[r2SCAN, with a core hole] Ti2H3 in #132: average Ti 2p3/2 binding energy (core-hole method) = 454.07 eV, site-to-site spread in Ti 2p3/2 binding energy (max − min) = 0.00 eV